First-principles data

formula; symmetry; case; method; calculated direct gap E_g,dir [eV]; expt.
spinel Si3N4; -; at p = 1.5 GPa; optB88-vdW; 3.504; Si3N4 (γ, spinel, Fd-3m) at ambient pressure: band gap = 5.05 eV (direct)
rhombohedral Li2CdZnP2; R3m, rhombohedral; -4.5% axial strain in the [1-100] direction; DFT-PBEsol; 0.687; -